Relaxed structures from a DFT study of Li on Ga's site next to Zn on Ga's site in GaN (P63mc)

They can include metastable forms and reference structures, such as a clean host or a free molecule. Learned potentials proposed many of the starting structures, and made any amorphous part.

A periodic cell (Ga76LiN78Zn, net moment 3 μB), relaxed in HSE06:
156
Lattice="11.1438 -2.7574 5.1846 -1.592 -8.2721 10.3692 6.3679 -5.5148 -10.3692" pbc="T T T"
N 7.963 -6.449 -8.399
Ga 6.362 -7.353 -7.777
N 6.366 -7.352 -5.822
N 9.549 -7.358 -5.818
N 12.717 -7.356 -5.823
N 4.772 -4.598 -5.822
Ga 6.369 -9.186 -5.195
Ga 4.773 -6.431 -5.187
Ga 7.959 -6.435 -5.185
Ga 11.139 -6.436 -5.182
N 6.372 -9.179 -3.241
N 9.555 -9.192 -3.231
N 12.732 -9.192 -3.232
N 15.916 -9.197 -3.23
N 4.776 -6.436 -3.231
N 7.964 -6.435 -3.23
N 11.146 -6.435 -3.229
N 3.19 -3.682 -3.228
N 6.371 -3.684 -3.237
Ga 7.95 -10.051 -2.557
Ga 11.148 -10.111 -2.589
Ga 14.327 -10.108 -2.597
Ga 4.773 -10.028 -2.556
Ga 12.74 -7.352 -2.591
Ga 15.93 -7.354 -2.601
Ga 6.37 -7.336 -2.587
Ga 9.557 -7.342 -2.587
Ga 4.776 -4.594 -2.595
Ga 7.963 -4.596 -2.595
N 4.778 -10.024 -0.658
N 7.965 -10.102 -0.626
N 11.145 -10.11 -0.637
N 14.325 -10.107 -0.642
N 3.175 -7.338 -0.638
N 6.381 -7.341 -0.638
N 9.558 -7.349 -0.636
N 12.736 -7.35 -0.637
N 4.783 -4.599 -0.64
N 7.964 -4.593 -0.642
N 11.149 -4.591 -0.64
N 3.193 -1.852 -0.636
N 6.425 -12.895 -0.499
Zn 4.717 -11.919 -0.021
Ga 8.005 -11.935 0.023
Ga 11.159 -11.946 0.004
Ga 14.327 -11.943 -0.012
Ga 3.186 -9.186 -0.003
Ga 6.359 -9.184 0.011
Ga 9.56 -9.182 0.009
Ga 12.737 -9.185 -0.001
Ga 4.779 -6.437 -0.005
Ga 7.965 -6.429 0.002
Ga 11.149 -6.426 0.007
Ga 14.33 -6.431 0.003
Ga 3.19 -3.686 -0.006
Ga 6.371 -3.681 -0.001
Ga 9.556 -3.681 -0.004
Ga 1.597 -0.963 0.017
N 14.312 -11.935 1.939
N 9.549 -3.69 1.944
N 9.549 -14.708 1.956
N 4.791 -11.961 2.001
N 7.974 -11.947 1.97
N 11.146 -11.948 1.955
N 3.185 -9.197 1.952
N 6.371 -9.192 1.961
N 9.553 -9.192 1.958
N 12.731 -9.188 1.952
N 1.592 -6.436 1.957
N 4.778 -6.438 1.951
N 7.959 -6.44 1.954
N 11.138 -6.436 1.958
N 3.189 -3.682 1.952
N 6.369 -3.681 1.954
Ga 6.369 -12.872 2.591
Ga 9.56 -12.872 2.6
Ga 12.734 -12.868 2.596
Ga 4.78 -10.126 2.584
Ga 7.96 -10.108 2.599
Ga 11.144 -10.109 2.595
Ga 14.321 -10.094 2.597
Ga 3.19 -7.363 2.578
Ga 6.369 -7.358 2.591
Ga 9.554 -7.352 2.594
Ga 12.735 -7.345 2.59
Ga 1.593 -4.592 2.577
Ga 4.778 -4.602 2.59
Ga 7.961 -4.607 2.595
Ga 11.168 -4.58 2.59
Ga 3.186 -1.846 2.597
Ga 6.356 -1.846 2.597
N 14.252 -15.669 4.523
N 12.736 -12.869 4.544
N 1.591 -10.107 4.545
N 4.775 -10.112 4.548
N 11.143 -10.112 4.548
N 3.188 -7.36 4.535
N 6.364 -7.36 4.546
N 9.549 -7.358 4.548
N 12.734 -7.351 4.547
N 1.592 -4.59 4.535
N 4.773 -4.601 4.546
N 7.951 -4.612 4.546
N 11.14 -4.599 4.55
N 6.377 -12.874 4.553
N 9.556 -12.871 4.55
N 7.96 -10.113 4.552
Ga 1.595 -6.435 5.123
Ga 12.73 -14.715 5.183
Ga 4.777 -11.954 5.172
Ga 7.962 -11.954 5.184
Ga 11.148 -11.952 5.184
Ga 3.183 -9.2 5.18
Ga 6.363 -9.197 5.18
Ga 9.551 -9.195 5.183
Ga 12.731 -9.186 5.183
Ga 4.776 -6.438 5.176
Ga 7.955 -6.44 5.18
Ga 11.139 -6.433 5.176
Ga 3.186 -3.679 5.179
Ga 6.369 -3.679 5.18
Ga 9.546 -3.677 5.183
N 12.735 -14.708 7.139
N 7.964 -11.954 7.137
N 11.147 -11.951 7.138
N 3.185 -9.203 7.138
N 6.364 -9.196 7.136
N 9.551 -9.193 7.141
N 4.78 -6.435 7.135
N 7.956 -6.435 7.135
N 11.144 -6.434 7.133
N 1.76 -6.334 7.073
Ga 9.558 -12.867 7.781
Ga 12.739 -12.872 7.778
Ga 1.564 -10.099 7.771
Ga 4.775 -10.125 7.772
Ga 7.955 -10.117 7.761
Ga 11.145 -10.117 7.767
Li -0.096 -7.389 7.823
Ga 3.227 -7.396 7.798
Ga 6.376 -7.361 7.772
Ga 9.553 -7.348 7.759
N 4.775 -10.115 9.727
N 7.953 -10.115 9.715
N 11.141 -10.109 9.737
N 3.204 -7.359 9.736
N 6.373 -7.355 9.724
N 9.553 -7.341 9.715
Ga 9.543 -9.186 10.3
Ga 11.147 -11.954 10.415
Ga 3.183 -9.203 10.373
Ga 6.363 -9.194 10.357
N 9.349 -9.069 12.244
N 11.146 -11.962 12.328
N 6.351 -9.186 12.307
Ga 7.892 -10.157 12.992

A periodic cell (Ga76LiN78Zn, charge -2, net moment 1 μB), relaxed in HSE06:
156
Lattice="11.1438 -2.7574 5.1846 -1.592 -8.2721 10.3692 6.3679 -5.5148 -10.3692" pbc="T T T"
N 7.958 -6.45 -8.406
Ga 6.359 -7.355 -7.778
N 6.365 -7.351 -5.823
N 9.546 -7.356 -5.82
N 12.711 -7.355 -5.821
N 4.769 -4.599 -5.817
Ga 6.369 -9.196 -5.181
Ga 9.545 -9.197 -5.175
Ga 4.774 -6.434 -5.182
Ga 7.956 -6.436 -5.184
Ga 11.136 -6.435 -5.182
N 6.375 -9.184 -3.238
N 9.561 -9.171 -3.225
N 12.736 -9.189 -3.23
N 15.916 -9.195 -3.232
N 4.781 -6.437 -3.228
N 7.961 -6.43 -3.229
N 11.145 -6.426 -3.229
N 3.197 -3.692 -3.227
N 6.373 -3.677 -3.236
Ga 4.774 -10.133 -2.594
Ga 7.957 -10.139 -2.604
Ga 11.139 -10.113 -2.598
Ga 14.329 -10.11 -2.596
Ga 6.371 -7.364 -2.59
Ga 9.554 -7.347 -2.59
Ga 12.738 -7.349 -2.593
Ga 15.928 -7.348 -2.6
Ga 4.782 -4.599 -2.596
Ga 7.962 -4.593 -2.595
N 4.773 -10.022 -0.668
N 7.969 -10.099 -0.636
N 11.148 -10.108 -0.638
N 14.326 -10.108 -0.641
N 3.172 -7.331 -0.637
N 6.38 -7.339 -0.636
N 9.556 -7.344 -0.636
N 12.735 -7.348 -0.638
N 4.784 -4.601 -0.639
N 7.963 -4.591 -0.641
N 11.144 -4.591 -0.646
N 3.199 -1.86 -0.638
N 6.42 -12.897 -0.425
Ga 11.161 -11.95 -0.003
Ga 14.338 -11.95 0.006
Zn 4.729 -11.922 -0.03
Ga 8.009 -11.931 -0.002
Ga 3.194 -9.188 -0.014
Ga 6.356 -9.196 -0.012
Ga 9.552 -9.184 -0.004
Ga 12.737 -9.186 -0.001
Ga 4.778 -6.44 -0.004
Ga 7.963 -6.427 0.001
Ga 11.146 -6.421 0.008
Ga 14.329 -6.426 0.006
Ga 3.191 -3.687 -0.005
Ga 6.371 -3.676 0
Ga 1.598 -0.97 -0.003
N 14.313 -11.921 1.947
N 3.181 -9.188 1.949
N 9.544 -3.683 1.946
N 9.541 -14.708 1.954
N 4.777 -11.952 2.018
N 7.971 -11.947 1.964
N 11.144 -11.946 1.953
N 6.367 -9.19 1.954
N 9.548 -9.193 1.953
N 12.731 -9.182 1.953
N 1.588 -6.434 1.952
N 4.773 -6.437 1.952
N 7.954 -6.434 1.956
N 11.129 -6.446 1.958
N 3.185 -3.684 1.953
N 6.363 -3.68 1.955
Ga 6.359 -12.866 2.579
Ga 9.557 -12.87 2.591
Ga 12.746 -12.871 2.585
Ga 4.773 -10.122 2.583
Ga 7.955 -10.109 2.589
Ga 11.144 -10.108 2.587
Ga 14.324 -10.105 2.593
Ga 3.179 -7.357 2.594
Ga 6.364 -7.357 2.59
Ga 9.548 -7.354 2.59
Ga 12.734 -7.34 2.586
Ga 1.59 -4.599 2.596
Ga 4.775 -4.601 2.595
Ga 7.967 -4.59 2.594
Ga 11.164 -4.573 2.58
Ga 3.181 -1.845 2.595
Ga 6.362 -1.837 2.594
N 14.248 -15.665 4.516
N 9.554 -12.867 4.547
N 12.733 -12.865 4.542
N 1.595 -10.109 4.54
N 7.958 -10.111 4.546
N 11.141 -10.109 4.542
N 3.183 -7.354 4.54
N 6.364 -7.357 4.545
N 9.546 -7.36 4.546
N 12.731 -7.349 4.545
N 1.592 -4.593 4.539
N 4.771 -4.599 4.549
N 7.948 -4.611 4.548
N 11.134 -4.605 4.547
N 6.375 -12.873 4.55
N 4.775 -10.105 4.551
Ga 12.736 -14.716 5.172
Ga 7.96 -11.951 5.182
Ga 4.775 -11.95 5.17
Ga 11.15 -11.949 5.183
Ga 3.179 -9.189 5.188
Ga 6.363 -9.193 5.184
Ga 9.55 -9.195 5.185
Ga 12.73 -9.185 5.185
Ga 1.587 -6.435 5.234
Ga 4.768 -6.44 5.191
Ga 7.954 -6.438 5.183
Ga 11.136 -6.433 5.179
Ga 6.366 -3.678 5.182
Ga 9.545 -3.662 5.172
N 12.731 -14.705 7.136
N 7.963 -11.948 7.134
N 11.146 -11.944 7.135
N 3.189 -9.194 7.14
N 6.372 -9.194 7.137
N 9.554 -9.194 7.135
N 1.659 -6.396 7.132
N 4.799 -6.437 7.141
N 7.966 -6.436 7.136
N 11.144 -6.437 7.133
Li -0.025 -7.336 7.601
Ga 9.558 -12.861 7.781
Ga 12.738 -12.867 7.776
Ga 1.568 -10.094 7.764
Ga 4.772 -10.108 7.773
Ga 7.963 -10.11 7.779
Ga 11.144 -10.11 7.798
Ga 6.375 -7.355 7.777
Ga 9.555 -7.356 7.779
Ga 3.16 -7.339 7.764
N 4.778 -10.113 9.728
N 7.957 -10.112 9.718
N 11.142 -10.107 9.736
N 3.214 -7.355 9.732
N 6.381 -7.355 9.729
N 9.556 -7.346 9.718
Ga 7.967 -11.942 10.372
Ga 11.146 -11.942 10.418
Ga 3.184 -9.192 10.363
Ga 6.374 -9.195 10.374
Ga 9.548 -9.187 10.415
N 11.144 -12.022 12.317
N 6.335 -9.191 12.316
N 9.465 -9.141 12.301
Ga 7.977 -10.094 12.959

A periodic cell (Ga76LiN78Zn, charge -3), relaxed in HSE06:
156
Lattice="11.1438 -2.7574 5.1846 -1.592 -8.2721 10.3692 6.3679 -5.5148 -10.3692" pbc="T T T"
N 7.96 -6.455 -8.398
Ga 6.367 -7.347 -7.783
N 6.363 -7.355 -5.821
N 9.548 -7.358 -5.82
N 12.709 -7.351 -5.821
N 4.76 -4.607 -5.809
Ga 6.369 -9.195 -5.18
Ga 4.773 -6.434 -5.182
Ga 7.956 -6.432 -5.191
Ga 11.138 -6.436 -5.186
N 6.377 -9.192 -3.241
N 9.563 -9.177 -3.228
N 12.737 -9.191 -3.231
N 15.916 -9.198 -3.23
N 4.78 -6.443 -3.225
N 7.96 -6.435 -3.23
N 11.142 -6.43 -3.23
N 3.192 -3.689 -3.226
N 6.37 -3.678 -3.244
Ga 4.775 -10.133 -2.552
Ga 7.959 -10.129 -2.591
Ga 11.144 -10.112 -2.596
Ga 14.336 -10.107 -2.599
Ga 6.37 -7.372 -2.584
Ga 9.552 -7.35 -2.59
Ga 12.742 -7.348 -2.597
Ga 15.946 -7.337 -2.616
Ga 4.782 -4.601 -2.598
Ga 7.958 -4.594 -2.602
N 4.776 -10.015 -0.667
N 11.143 -4.595 -0.653
N 6.427 -12.9 -0.572
N 7.972 -10.106 -0.636
N 11.151 -10.107 -0.638
N 14.326 -10.112 -0.641
N 3.168 -7.333 -0.634
N 6.388 -7.339 -0.633
N 9.558 -7.349 -0.635
N 12.734 -7.35 -0.638
N 4.785 -4.604 -0.639
N 7.965 -4.589 -0.645
N 3.196 -1.865 -0.635
Li 4.784 -11.954 -0.01
Ga 7.919 -11.976 -0.01
Ga 11.151 -11.952 0
Ga 14.338 -11.952 0.006
Ga 3.216 -9.214 -0.016
Ga 6.342 -9.222 -0.015
Ga 9.544 -9.197 -0.003
Ga 12.739 -9.189 0
Ga 4.78 -6.448 -0.01
Ga 7.963 -6.429 0
Ga 11.146 -6.426 0.004
Ga 14.331 -6.43 0.004
Ga 3.189 -3.679 -0.006
Ga 6.371 -3.676 -0.003
Ga 1.592 -0.87 -0.011
N 14.318 -11.934 1.944
N 9.552 -3.681 1.94
N 9.547 -14.709 1.952
N 7.976 -11.945 1.973
N 11.148 -11.946 1.956
N 3.18 -9.185 1.95
N 6.371 -9.187 1.957
N 9.552 -9.192 1.956
N 12.735 -9.187 1.954
N 1.589 -6.431 1.951
N 4.777 -6.435 1.951
N 7.96 -6.431 1.956
N 11.135 -6.445 1.955
N 3.19 -3.685 1.953
N 6.369 -3.678 1.954
N 4.767 -11.946 2.057
Ga 6.339 -12.854 2.542
Ga 9.549 -12.867 2.587
Ga 12.746 -12.873 2.59
Ga 4.774 -10.143 2.568
Ga 7.952 -10.117 2.584
Ga 11.144 -10.111 2.588
Ga 14.328 -10.118 2.601
Ga 3.184 -7.361 2.585
Ga 6.368 -7.362 2.586
Ga 9.55 -7.354 2.59
Ga 12.736 -7.346 2.59
Ga 1.592 -4.593 2.589
Ga 4.78 -4.599 2.592
Ga 7.974 -4.586 2.599
Ga 11.157 -4.581 2.591
Ga 3.177 -1.838 2.589
Ga 6.369 -1.832 2.596
N 14.243 -15.669 4.516
N 9.555 -12.868 4.549
N 12.732 -12.865 4.543
N 1.596 -10.111 4.535
N 7.959 -10.108 4.549
N 11.14 -10.11 4.544
N 3.186 -7.352 4.535
N 6.367 -7.356 4.544
N 9.551 -7.358 4.546
N 12.731 -7.351 4.546
N 1.593 -4.59 4.533
N 4.775 -4.599 4.547
N 7.952 -4.616 4.549
N 11.142 -4.602 4.545
N 6.379 -12.877 4.551
N 4.774 -10.095 4.559
Ga 4.775 -11.951 5.144
Ga 12.768 -14.723 5.169
Ga 7.955 -11.954 5.172
Ga 11.154 -11.955 5.179
Ga 3.182 -9.188 5.186
Ga 6.361 -9.194 5.181
Ga 9.55 -9.194 5.181
Ga 12.733 -9.187 5.183
Ga 1.592 -6.432 5.204
Ga 4.772 -6.438 5.186
Ga 7.958 -6.435 5.181
Ga 11.143 -6.418 5.178
Ga 3.181 -3.68 5.189
Ga 6.376 -3.673 5.177
Ga 9.562 -3.635 5.168
N 12.726 -14.706 7.138
N 7.962 -11.948 7.131
N 11.145 -11.945 7.134
N 3.182 -9.19 7.141
N 6.37 -9.192 7.138
N 9.553 -9.193 7.132
N 1.66 -6.395 7.106
N 4.794 -6.436 7.138
N 7.964 -6.437 7.136
N 11.144 -6.437 7.133
Ga 9.555 -12.864 7.772
Ga 12.745 -12.872 7.767
Ga 1.572 -10.1 7.781
Ga 4.768 -10.111 7.769
Ga 7.96 -10.111 7.773
Ga 11.145 -10.111 7.784
Ga 6.373 -7.354 7.778
Ga 9.556 -7.353 7.774
Zn -0.019 -7.341 7.843
Ga 3.167 -7.341 7.781
N 4.778 -10.113 9.725
N 7.959 -10.111 9.714
N 11.144 -10.108 9.724
N 6.381 -7.354 9.727
N 3.217 -7.35 9.735
N 9.557 -7.348 9.715
Ga 7.967 -11.942 10.371
Ga 11.147 -11.948 10.387
Ga 3.174 -9.186 10.358
Ga 6.371 -9.194 10.372
Ga 9.55 -9.188 10.396
N 11.143 -12.025 12.29
N 6.346 -9.189 12.31
N 9.482 -9.151 12.289
Ga 7.976 -10.095 13
